Computed values

| Formula | Symmetry | Method | Remark | Result |
|---|---|---|---|---|
| trigonal Li$_{2}$Mg$_{2}$V$_{3}$F$_{12}$ | P-31m | r²SCAN+U | the magnetic order is undecided | magnetic moment 0.16 μB/atom |
| TlCrCl3 | I4/mcm | r²SCAN+U | - | density 4.83 g/cm³ |